interstitial Cl at the GaAs/Ge(110) interface, 1.46 x 10^14 cm^-2 by HSE06 -> energy of an interstitial in bulk Ge relative to the main interface site 0.39 eV, E_rel of the interface interstitial vs. the main interface site 0.00 eV
Zn0.75Cd0.25S0.0625Te0.9375/ZnTe on ZnTe(001) by HSE06 with spin–orbit coupling -> conduction band lineup (ZnTe measured from Zn0.75Cd0.25S0.0625Te0.9375) 0.309 eV, valence band lineup (Zn0.75Cd0.25S0.0625Te0.9375 measured from ZnTe) 0.006 eV, calculated bandgap of Zn0.75Cd0.25S0.0625Te0.9375 1.674 eV, calculated bandgap of ZnTe 1.989 eV
Pmc21 ScAlN2(100) [wurtzite (11-20)] on P-4m2 HgCdTe2(100) [zincblende (110)] by r²SCAN+rVV10 with HSE06 band edges -> valence band lineup (ScAlN2 measured from HgCdTe2) -0.65 eV, conduction band lineup (ScAlN2 measured from HgCdTe2) 3.12 eV
interface between tantalum disilicide and boron phosphide (110) by r²SCAN with HSE06 band edges (remark: this method failed a lab check: a barrier's change between two contacts on one III–V crystal; this method failed a lab check: a barrier's change between two nitrides or other such compounds on Si or Ge) -> n-type SBH 1.36 eV, p-type SBH 0.59 eV
LiTa3O8 (010) (C2/c) covered by mercuric iodide (001) (P42/nmc) by r²SCAN+rVV10 with HSE06 band edges -> valence band lineup (HgI2 measured from LiTa3O8) 1.40 eV, conduction band lineup (HgI2 measured from LiTa3O8) -1.73 eV
amorphous PrO0.91N0.39/silicon stack by dielectric-dependent PBE0 (remark: a learned potential made the glass; this method failed its lab check; 4f levels left out) -> calculated dielectric film band gap (Eg) 2.898 eV
indium phosphide (100) (F-43m) covered by cadmium tin arsenide (100) (I-42d), coincidence cell 2 by r²SCAN+rVV10 (remark: not checked against measurements) -> valence band lineup (CdSnAs2 measured from InP) 0.38 eV, conduction band lineup (CdSnAs2 measured from InP) -0.67 eV
thorium (110) (Fm-3m)/magnesium silicon nitride (010) (Pna21) interface by r²SCAN+rVV10 with HSE06 band edges (remark: this method failed a lab check: a barrier's change between two metals on one substrate) -> n-type SBH 2.49 eV, p-type SBH 3.10 eV